compound, space group, system, theory, remark, result
ZrSnO4, Pmma, -, DFT (r2SCAN), -, computed band gap 3.59 eV
molybdenum(IV) sulfide (MoS2), -, 2D sheet, HSE06@PBE, -, computed band gap 2.19 eV
InGa2AsP2, P4mm, -, DFT (r2SCAN), -, DOS near EF (about ±0.4 eV) 0.338 states/eV per atom
Sr3GaN3, P63/m, -, PET-OMat-S (machine-learned potential), -, Hill-averaged shear modulus GH 37.63 GPa; aggregate Young's modulus Y (VRH) 93.45 GPa; elastic stiffness coefficient c11 106.6 GPa; elastic stiffness coefficient c12 28.01 GPa; elastic stiffness coefficient c13 40.47 GPa; elastic stiffness coefficient c33 113.7 GPa
LuAl2GaO6, Cm, -, MACE-MPA-0+D3(BJ) (machine-learned potential), -, Hill-averaged shear modulus GH 70.24 GPa; aggregate Young's modulus Y (VRH) 184.1 GPa; ω_max(Γ) of the simulation cell 784.6 cm-1; mixing enthalpy with respect to Cm LuGa3O6 and Cm LuAl3O6 -0.638 meV atom⁻¹; Voigt-Reuss-Hill Poisson ratio ν_VRH 0.311; longitudinal wave speed cL in a polycrystal 6.612 km s⁻¹
InGa2AlO6, R3, -, MACE-MPA-0 (machine-learned potential), -, elastic stiffness coefficient c44 73.66 GPa; Voigt-Reuss-Hill Poisson ratio ν_VRH 0.300; longitudinal wave speed cL in a polycrystal 7.002 km s⁻¹; aggregate shear-wave velocity VS 3.745 km s⁻¹; Debye temperature from elastic wave velocities 571.5 K
Sc3InGa2N6, Cm, -, DFT (r2SCAN), -, bulk modulus B0 210 GPa
Al2AsSb, R3m, "(11-20) surface, 4.2 Å film", WC, doubtful: it includes the strain energy of another functional's geometry, E_surf 0.55 J m-2